Calculated properties

crystal & method & distance to the nearest Cu atom (at the easiest hop's saddle) [Å] & height above the clean surface's outermost atom (at the easiest hop's saddle) [Å] & Bader charge (at the easiest hop's saddle) [e] & magnitude of its Hirshfeld spin moment (at the easiest hop's saddle) [μB] \\
\hline
aluminum adatom on copper (100) & r2SCAN+rVV10 & 2.33 & 1.89 & 0.80 & 0.00 \\